Relaxed structures from a DFT study of the ligand transfer F* + B(CH3)3 → CH3* + BF(CH3)2, which hands CH3 to a top Al atom (originally bonded to 2 O and 2 F) on amorphous Al2O3 with 7.2 F per nm²

They can include metastable forms and reference structures, such as a clean host or a free molecule. Learned potentials proposed many of the starting structures, and made any amorphous part.

A slab (Al36BC3F8H15O53), relaxed in r2SCAN+rVV10 with the first 52 atoms held:
116
Lattice="10.3634 0 0 -0.0736 10.699 0 0 0 27.5" pbc="T T F"
H 0.559 4.656 6
H 9.607 0.713 6.199
H 5.632 10.403 6.731
O 0.467 5.129 6.829
O 9.748 10.666 6.761
H 9.216 6.821 7.071
O 5.081 10.394 7.52
H 5.85 3.325 7.611
H 1.074 0.032 7.696
O 8.667 6.339 7.703
O 9.895 2.857 7.856
O 7.309 9.059 7.923
O 7.394 1.112 8.008
O 5.21 2.731 8.013
O 2.407 3.369 8.13
Al 9.449 4.684 8.081
Al 1.776 5.05 8.104
O 2.843 6.349 8.106
Al 8.641 10.293 8.097
O 1.708 0.529 8.281
Al 1.059 2.227 8.485
Al 5.694 1.061 8.626
O 7.882 4.029 8.639
O 9.609 8.793 8.656
Al 8.473 2.212 8.85
Al 5.698 9.097 8.78
Al 8.071 7.672 8.858
O 3.776 9.044 9.201
Al 3.864 3.176 9.336
O 0.419 4.942 9.326
O 9.387 0.712 9.424
Al 3.141 7.388 9.432
O 4.031 1.361 9.509
O 6.329 7.542 9.528
Al 2.936 10.63 9.5
O 5.972 10.427 9.972
Al 6.879 4.149 10.114
O 0.801 2.328 10.245
O 5.134 4.168 10.174
Al 10.305 8.272 10.16
O 1.593 7.613 10.329
O 9.011 7.104 10.36
O 7.605 2.534 10.503
O 2.728 4.054 10.619
Al 0.226 0.58 10.739
O 4.096 6.629 10.674
Al 0.954 4.024 10.781
O 1.936 10.629 10.955
O 7.274 5.504 11.122
Al 5.875 6.843 11.183
O 9.971 9.604 11.252
Al 4.009 4.947 11.604
Al 5.906 10.123 11.647
Al 8.891 5.89 11.679
O 10.035 4.492 11.905
Al 1.989 7.334 12.035
Al 8.097 1.859 12.082
O 9.798 1.282 12.249
O 6.336 8.457 12.198
O 2.369 5.736 12.421
O 6.951 0.588 12.542
O 5.286 5.871 12.579
O 4.433 10.584 12.566
O 0.321 7.492 12.7
Al 2.586 10.458 12.691
Al 10.046 9.173 12.931
O 2.829 8.538 13.031
O 8.032 3.178 13.242
O 3.721 3.943 13.183
O 2.3 1.522 13.274
O 8.699 5.897 13.497
O 0.949 10.196 13.547
Al 0.532 1.219 13.712
Al 9.626 4.146 13.749
Al 5.526 0.529 13.929
Al 7.025 8.545 13.895
O 8.767 8.578 13.919
Al 2.428 4.944 14.035
O 5.484 2.273 14.131
Al 3.627 2.435 14.097
Al 5.189 5.903 14.29
Al 10.145 6.817 14.317
O 0.674 5.239 14.383
O -0.002 2.652 14.573
Al 6.934 3.136 14.658
Al 2.876 7.92 14.705
O 3.508 6.26 14.799
O 6.485 7.114 14.751
O 6.536 10.067 14.77
F 9.449 0.286 14.898
F 3.982 0.723 14.925
O 6.23 4.713 15.068
Al 7.714 5.795 15.084
F 1.168 7.737 15.163
F 2.716 3.473 15.264
O 8.63 4.28 15.441
Al 7.915 0.142 15.726
F 3.769 8.919 15.658
O 7.712 1.904 15.768
F 9.067 6.776 15.788
Al 9.305 2.764 16.019
H 1.077 10.114 16.322
H 1.955 1.002 16.535
C 1.678 0.065 17.028
F 8.085 10.034 17.132
H 4.393 0.959 17.493
F 9.952 2.527 17.503
H 0.926 0.322 17.785
B 2.79 10.03 17.757
H 1.713 8.043 17.89
C 4.203 0.074 18.103
H 5.003 10.116 18.066
H 3.43 7.971 18.37
C 2.535 8.597 18.354
H 4.142 0.419 19.144
H 2.249 8.729 19.406

A slab (Al36BC3F8H15O53), relaxed in r2SCAN+rVV10 with the first 52 atoms held:
116
Lattice="10.3634 0 0 -0.0736 10.699 0 0 0 27.5" pbc="T T F"
H 0.559 4.656 6
H 9.607 0.713 6.199
H 5.632 10.403 6.731
O 0.467 5.129 6.829
O 9.748 10.666 6.761
H 9.216 6.821 7.071
O 5.081 10.394 7.52
H 5.85 3.325 7.611
H 1.074 0.032 7.696
O 8.667 6.339 7.703
O 9.895 2.857 7.856
O 7.309 9.059 7.923
O 7.394 1.112 8.008
O 5.21 2.731 8.013
O 2.407 3.369 8.13
Al 9.449 4.684 8.081
Al 1.776 5.05 8.104
O 2.843 6.349 8.106
Al 8.641 10.293 8.097
O 1.708 0.529 8.281
Al 1.059 2.227 8.485
Al 5.694 1.061 8.626
O 7.882 4.029 8.639
O 9.609 8.793 8.656
Al 8.473 2.212 8.85
Al 5.698 9.097 8.78
Al 8.071 7.672 8.858
O 3.776 9.044 9.201
Al 3.864 3.176 9.336
O 0.419 4.942 9.326
O 9.387 0.712 9.424
Al 3.141 7.388 9.432
O 4.031 1.361 9.509
O 6.329 7.542 9.528
Al 2.936 10.63 9.5
O 5.972 10.427 9.972
Al 6.879 4.149 10.114
O 0.801 2.328 10.245
O 5.134 4.168 10.174
Al 10.305 8.272 10.16
O 1.593 7.613 10.329
O 9.011 7.104 10.36
O 7.605 2.534 10.503
O 2.728 4.054 10.619
Al 0.226 0.58 10.739
O 4.096 6.629 10.674
Al 0.954 4.024 10.781
O 1.936 10.629 10.955
O 7.274 5.504 11.122
Al 5.875 6.843 11.183
O 9.971 9.604 11.252
Al 4.009 4.947 11.604
Al 5.905 10.124 11.647
Al 8.891 5.891 11.678
O 10.034 4.492 11.905
Al 1.99 7.335 12.037
Al 8.098 1.859 12.082
O 9.801 1.287 12.245
O 6.334 8.457 12.197
O 2.367 5.735 12.418
O 6.951 0.588 12.543
O 5.286 5.87 12.578
O 4.431 10.584 12.568
O 0.322 7.493 12.702
Al 2.583 10.455 12.692
Al 10.043 9.173 12.931
O 2.832 8.537 13.037
O 8.031 3.178 13.243
O 3.72 3.942 13.183
O 2.303 1.518 13.28
O 8.698 5.895 13.497
O 0.949 10.194 13.544
Al 0.531 1.216 13.713
Al 9.625 4.148 13.747
Al 5.521 0.527 13.93
Al 7.022 8.542 13.892
O 8.764 8.572 13.917
Al 2.425 4.944 14.032
O 5.482 2.272 14.125
Al 3.626 2.435 14.1
Al 5.185 5.902 14.29
Al 10.145 6.82 14.319
O 0.672 5.239 14.383
O -0.004 2.654 14.573
Al 6.929 3.136 14.653
O 6.482 7.112 14.75
Al 2.876 7.919 14.713
F 9.42 0.291 14.834
O 3.503 6.255 14.797
O 6.529 10.062 14.77
F 3.993 0.723 14.945
O 6.228 4.712 15.066
Al 7.712 5.795 15.083
F 1.166 7.737 15.17
F 2.71 3.474 15.262
O 8.63 4.283 15.444
Al 7.915 0.143 15.704
F 3.771 8.88 15.697
O 7.71 1.904 15.767
F 9.064 6.777 15.788
Al 9.3 2.768 16.013
H 1.603 1.028 16.142
H 0.588 10.312 16.729
C 1.496 0.284 16.942
H 2.346 10.392 16.889
F 8.13 10.05 17.111
F 9.945 2.522 17.503
H 2.913 2.606 17.794
B 1.447 0.979 18.355
C 2.414 2.175 18.665
H 9.927 0.123 19.143
H 1.894 2.973 19.201
H 3.191 1.823 19.356
C 0.58 0.334 19.489
H 0.931 10.051 19.736
H 0.53 0.911 20.414

A slab (Al36BC3F8H15O53), relaxed in r2SCAN+rVV10 with the first 52 atoms held:
116
Lattice="10.3634 0 0 -0.0736 10.699 0 0 0 27.5" pbc="T T F"
H 0.559 4.656 6
H 9.607 0.713 6.199
H 5.632 10.403 6.731
O 0.467 5.129 6.829
O 9.748 10.666 6.761
H 9.216 6.821 7.071
O 5.081 10.394 7.52
H 5.85 3.325 7.611
H 1.074 0.032 7.696
O 8.667 6.339 7.703
O 9.895 2.857 7.856
O 7.309 9.059 7.923
O 7.394 1.112 8.008
O 5.21 2.731 8.013
O 2.407 3.369 8.13
Al 9.449 4.684 8.081
Al 1.776 5.05 8.104
O 2.843 6.349 8.106
Al 8.641 10.293 8.097
O 1.708 0.529 8.281
Al 1.059 2.227 8.485
Al 5.694 1.061 8.626
O 7.882 4.029 8.639
O 9.609 8.793 8.656
Al 8.473 2.212 8.85
Al 5.698 9.097 8.78
Al 8.071 7.672 8.858
O 3.776 9.044 9.201
Al 3.864 3.176 9.336
O 0.419 4.942 9.326
O 9.387 0.712 9.424
Al 3.141 7.388 9.432
O 4.031 1.361 9.509
O 6.329 7.542 9.528
Al 2.936 10.63 9.5
O 5.972 10.427 9.972
Al 6.879 4.149 10.114
O 0.801 2.328 10.245
O 5.134 4.168 10.174
Al 10.305 8.272 10.16
O 1.593 7.613 10.329
O 9.011 7.104 10.36
O 7.605 2.534 10.503
O 2.728 4.054 10.619
Al 0.226 0.58 10.739
O 4.096 6.629 10.674
Al 0.954 4.024 10.781
O 1.936 10.629 10.955
O 7.274 5.504 11.122
Al 5.875 6.843 11.183
O 9.971 9.604 11.252
Al 4.009 4.947 11.604
Al 5.907 10.127 11.649
Al 8.887 5.894 11.69
O 10.036 4.498 11.906
Al 1.994 7.336 12.036
Al 8.095 1.862 12.083
O 9.795 1.277 12.247
O 6.329 8.456 12.192
O 2.375 5.74 12.424
O 6.953 0.59 12.544
O 5.288 5.867 12.573
O 4.434 10.584 12.575
O 0.324 7.495 12.706
Al 2.589 10.453 12.69
Al 10.048 9.176 12.931
O 2.836 8.538 13.035
O 8.036 3.183 13.244
O 3.722 3.936 13.176
O 2.31 1.518 13.273
O 8.709 5.894 13.518
O 0.951 10.2 13.547
Al 0.543 1.224 13.693
Al 9.626 4.154 13.75
Al 5.523 0.526 13.94
Al 7.023 8.544 13.885
O 8.756 8.62 13.915
Al 2.444 4.941 14.033
O 5.483 2.27 14.123
Al 3.632 2.434 14.098
Al 5.211 5.902 14.283
Al 10.175 6.799 14.317
O 0.693 5.227 14.387
O 0.004 2.656 14.542
Al 6.932 3.13 14.65
O 6.498 7.111 14.741
Al 2.894 7.915 14.71
O 3.528 6.254 14.796
O 6.532 10.06 14.768
F 9.511 0.291 14.985
F 3.984 0.732 14.953
O 6.243 4.706 15.057
Al 7.722 5.8 15.156
F 1.186 7.727 15.164
F 2.729 3.473 15.266
O 8.651 4.272 15.475
Al 7.93 0.116 15.716
O 7.713 1.88 15.738
F 3.733 8.904 15.712
F 9.116 6.794 15.78
Al 9.313 2.722 15.99
F 8.041 10 17.129
H 6.075 6.068 17.301
F 10.047 2.346 17.407
H 7.455 7.219 17.49
H 6.388 3.496 17.929
H 9.969 5.181 17.948
C 6.96 6.329 17.887
B 7.862 5.144 18.399
H 7.919 2.903 18.643
C 7.212 3.734 18.606
C 9.342 5.419 18.819
H 6.536 6.692 18.839
H 9.553 6.461 19.065
H 6.762 3.772 19.611
H 9.701 4.766 19.617

A slab (Al36CF7H9O53), relaxed in r2SCAN+rVV10 with the first 52 atoms held:
106
Lattice="10.3634 0 0 -0.0736 10.699 0 0 0 27.5" pbc="T T F"
H 0.559 4.656 6
H 9.607 0.713 6.199
H 5.632 10.403 6.731
O 0.467 5.129 6.829
O 9.748 10.666 6.761
H 9.216 6.821 7.071
O 5.081 10.394 7.52
H 5.85 3.325 7.611
H 1.074 0.032 7.696
O 8.667 6.339 7.703
O 9.895 2.857 7.856
O 7.309 9.059 7.923
O 7.394 1.112 8.008
O 5.21 2.731 8.013
O 2.407 3.369 8.13
Al 9.449 4.684 8.081
Al 1.776 5.05 8.104
O 2.843 6.349 8.106
Al 8.641 10.293 8.097
O 1.708 0.529 8.281
Al 1.059 2.227 8.485
Al 5.694 1.061 8.626
O 7.882 4.029 8.639
O 9.609 8.793 8.656
Al 8.473 2.212 8.85
Al 5.698 9.097 8.78
Al 8.071 7.672 8.858
O 3.776 9.044 9.201
Al 3.864 3.176 9.336
O 0.419 4.942 9.326
O 9.387 0.712 9.424
Al 3.141 7.388 9.432
O 4.031 1.361 9.509
O 6.329 7.542 9.528
Al 2.936 10.63 9.5
O 5.972 10.427 9.972
Al 6.879 4.149 10.114
O 0.801 2.328 10.245
O 5.134 4.168 10.174
Al 10.305 8.272 10.16
O 1.593 7.613 10.329
O 9.011 7.104 10.36
O 7.605 2.534 10.503
O 2.728 4.054 10.619
Al 0.226 0.58 10.739
O 4.096 6.629 10.674
Al 0.954 4.024 10.781
O 1.936 10.629 10.955
O 7.274 5.504 11.122
Al 5.875 6.843 11.183
O 9.971 9.604 11.252
Al 4.009 4.947 11.604
Al 5.907 10.122 11.65
Al 8.89 5.891 11.677
O 10.036 4.496 11.904
Al 1.99 7.336 12.037
Al 8.094 1.859 12.082
O 9.794 1.278 12.244
O 6.343 8.454 12.198
O 2.369 5.739 12.418
O 6.953 0.586 12.54
O 5.287 5.87 12.578
O 4.434 10.577 12.576
O 0.321 7.495 12.697
Al 2.587 10.453 12.693
Al 10.046 9.174 12.931
O 2.827 8.538 13.043
O 8.031 3.186 13.234
O 3.714 3.945 13.182
O 2.305 1.513 13.277
O 8.698 5.898 13.496
O 0.946 10.198 13.552
Al 0.53 1.22 13.699
Al 9.63 4.154 13.746
Al 5.531 0.524 13.938
Al 7.032 8.546 13.898
O 8.778 8.571 13.93
Al 2.425 4.947 14.032
O 5.474 2.273 14.099
Al 3.626 2.435 14.094
Al 5.188 5.905 14.29
Al 10.137 6.828 14.316
O 0.673 5.251 14.383
O 0.006 2.661 14.543
Al 6.92 3.127 14.637
Al 2.864 7.922 14.72
O 3.506 6.263 14.799
O 6.49 7.109 14.753
O 6.538 10.058 14.768
F 9.471 0.308 14.953
F 3.992 0.734 14.956
O 6.229 4.707 15.061
Al 7.715 5.78 15.08
F 1.151 7.742 15.171
F 2.713 3.474 15.262
O 8.643 4.273 15.445
O 7.686 1.899 15.738
F 3.685 8.907 15.74
Al 7.913 0.115 15.797
F 9.058 6.77 15.795
Al 9.292 2.724 15.975
F 9.977 2.372 17.423
H 8.38 8.888 17.364
C 8.077 9.932 17.489
H 7.156 9.93 18.076
H 8.849 10.424 18.087

A slab (Al36BC3F8H15O53), relaxed in r2SCAN+rVV10 with the first 52 atoms held:
116
Lattice="10.3634 0 0 -0.0736 10.699 0 0 0 27.5" pbc="T T F"
H 0.559 4.656 6
H 9.607 0.713 6.199
H 5.632 10.403 6.731
O 0.467 5.129 6.829
O 9.748 10.666 6.761
H 9.216 6.821 7.071
O 5.081 10.394 7.52
H 5.85 3.325 7.611
H 1.074 0.032 7.696
O 8.667 6.339 7.703
O 9.895 2.857 7.856
O 7.309 9.059 7.923
O 7.394 1.112 8.008
O 5.21 2.731 8.013
O 2.407 3.369 8.13
Al 9.449 4.684 8.081
Al 1.776 5.05 8.104
O 2.843 6.349 8.106
Al 8.641 10.293 8.097
O 1.708 0.529 8.281
Al 1.059 2.227 8.485
Al 5.694 1.061 8.626
O 7.882 4.029 8.639
O 9.609 8.793 8.656
Al 8.473 2.212 8.85
Al 5.698 9.097 8.78
Al 8.071 7.672 8.858
O 3.776 9.044 9.201
Al 3.864 3.176 9.336
O 0.419 4.942 9.326
O 9.387 0.712 9.424
Al 3.141 7.388 9.432
O 4.031 1.361 9.509
O 6.329 7.542 9.528
Al 2.936 10.63 9.5
O 5.972 10.427 9.972
Al 6.879 4.149 10.114
O 0.801 2.328 10.245
O 5.134 4.168 10.174
Al 10.305 8.272 10.16
O 1.593 7.613 10.329
O 9.011 7.104 10.36
O 7.605 2.534 10.503
O 2.728 4.054 10.619
Al 0.226 0.58 10.739
O 4.096 6.629 10.674
Al 0.954 4.024 10.781
O 1.936 10.629 10.955
O 7.274 5.504 11.122
Al 5.875 6.843 11.183
O 9.971 9.604 11.252
Al 4.009 4.947 11.604
Al 5.908 10.121 11.649
Al 8.882 5.898 11.701
O 10.038 4.504 11.908
Al 1.995 7.342 12.035
Al 8.096 1.859 12.079
O 9.796 1.274 12.249
O 6.332 8.45 12.197
O 2.381 5.749 12.421
O 6.957 0.585 12.539
O 5.292 5.86 12.574
O 4.437 10.584 12.575
O 0.328 7.5 12.704
Al 2.591 10.453 12.69
Al 10.046 9.178 12.931
O 2.838 8.545 13.037
O 8.034 3.188 13.228
O 3.707 3.933 13.168
O 2.317 1.512 13.279
O 8.707 5.898 13.533
O 0.946 10.202 13.554
Al 0.547 1.227 13.69
Al 9.619 4.167 13.754
Al 5.542 0.53 13.93
Al 7.03 8.54 13.892
O 8.764 8.617 13.922
Al 2.445 4.946 14.025
O 5.481 2.278 14.089
Al 3.639 2.434 14.09
Al 5.225 5.909 14.281
Al 10.168 6.8 14.309
O 0.7 5.23 14.387
O 0.012 2.657 14.538
Al 6.926 3.139 14.626
Al 2.891 7.915 14.705
O 3.535 6.258 14.788
O 6.504 7.111 14.763
O 6.528 10.053 14.766
F 9.502 0.313 15.048
F 4.007 0.737 14.964
O 6.215 4.697 15.092
F 1.19 7.73 15.162
F 2.759 3.472 15.281
Al 7.724 5.803 15.271
O 8.652 4.255 15.452
O 7.675 1.887 15.722
Al 7.902 0.101 15.797
F 9.158 6.805 15.795
F 3.711 8.883 15.751
Al 9.291 2.691 15.957
F 7.267 5.917 17.186
H 4.897 7.094 17.176
F 9.931 2.376 17.44
H 8.3 8.88 17.39
C 7.974 9.918 17.505
B 6.113 5.3 17.71
H 3.94 5.673 17.688
H 5.58 3.188 17.765
C 4.877 6.216 17.823
H 7.012 9.897 18.025
H 7.291 3.455 18.158
H 8.696 10.414 18.158
C 6.287 3.865 18.256
H 4.86 6.589 18.857
H 6.009 3.842 19.315

A slab (Al36BC3F8H15O53), relaxed in r2SCAN+rVV10 with the first 52 atoms held:
116
Lattice="10.3634 0 0 -0.0736 10.699 0 0 0 27.5" pbc="T T F"
H 0.559 4.656 6
H 9.607 0.713 6.199
H 5.632 10.403 6.731
O 0.467 5.129 6.829
O 9.748 10.666 6.761
H 9.216 6.821 7.071
O 5.081 10.394 7.52
H 5.85 3.325 7.611
H 1.074 0.032 7.696
O 8.667 6.339 7.703
O 9.895 2.857 7.856
O 7.309 9.059 7.923
O 7.394 1.112 8.008
O 5.21 2.731 8.013
O 2.407 3.369 8.13
Al 9.449 4.684 8.081
Al 1.776 5.05 8.104
O 2.843 6.349 8.106
Al 8.641 10.293 8.097
O 1.708 0.529 8.281
Al 1.059 2.227 8.485
Al 5.694 1.061 8.626
O 7.882 4.029 8.639
O 9.609 8.793 8.656
Al 8.473 2.212 8.85
Al 5.698 9.097 8.78
Al 8.071 7.672 8.858
O 3.776 9.044 9.201
Al 3.864 3.176 9.336
O 0.419 4.942 9.326
O 9.387 0.712 9.424
Al 3.141 7.388 9.432
O 4.031 1.361 9.509
O 6.329 7.542 9.528
Al 2.936 10.63 9.5
O 5.972 10.427 9.972
Al 6.879 4.149 10.114
O 0.801 2.328 10.245
O 5.134 4.168 10.174
Al 10.305 8.272 10.16
O 1.593 7.613 10.329
O 9.011 7.104 10.36
O 7.605 2.534 10.503
O 2.728 4.054 10.619
Al 0.226 0.58 10.739
O 4.096 6.629 10.674
Al 0.954 4.024 10.781
O 1.936 10.629 10.955
O 7.274 5.504 11.122
Al 5.875 6.843 11.183
O 9.971 9.604 11.252
Al 4.009 4.947 11.604
Al 5.913 10.117 11.644
Al 8.889 5.892 11.673
O 10.032 4.498 11.9
Al 1.988 7.342 12.039
Al 8.115 1.854 12.083
O 6.347 8.45 12.193
O 9.812 1.265 12.273
O 2.364 5.742 12.415
O 6.957 0.587 12.535
O 5.285 5.873 12.579
O 4.436 10.571 12.558
O 0.317 7.496 12.692
Al 2.587 10.456 12.685
Al 10.041 9.18 12.929
O 2.834 8.536 13.051
O 8.018 3.191 13.227
O 3.71 3.958 13.188
O 2.32 1.512 13.261
O 8.685 5.894 13.494
O 0.951 10.181 13.551
Al 9.618 4.154 13.737
Al 0.57 1.201 13.779
Al 5.536 0.532 13.906
Al 7.03 8.542 13.891
O 8.778 8.556 13.928
Al 2.413 4.958 14.029
O 5.463 2.279 14.077
Al 3.62 2.44 14.084
Al 5.173 5.91 14.287
Al 10.117 6.833 14.306
O 0.661 5.254 14.38
O 10.334 2.669 14.532
Al 6.901 3.136 14.622
Al 2.836 7.932 14.729
O 3.495 6.278 14.805
O 6.478 7.114 14.755
O 6.517 10.051 14.752
F 4.023 0.713 14.946
F 9.409 0.274 14.982
O 6.212 4.711 15.063
Al 7.702 5.781 15.079
F 1.125 7.736 15.171
F 2.709 3.486 15.259
O 8.626 4.277 15.453
O 7.652 1.909 15.737
Al 7.853 0.124 15.808
F 9.042 6.773 15.796
F 3.56 8.927 15.819
F 1.498 0.925 15.859
Al 9.266 2.719 15.96
H 0.348 9.487 16.973
B 1.773 0.553 17.151
F 9.951 2.33 17.413
H 8.272 8.973 17.502
C 7.834 9.974 17.538
H 3.805 1.141 17.55
H 2.686 2.492 17.664
C 1.016 9.967 17.685
C 2.807 1.433 17.9
H 6.816 9.863 17.923
H 1.789 9.251 17.982
H 8.403 10.554 18.267
H 0.455 10.195 18.596
H 2.787 1.295 18.98
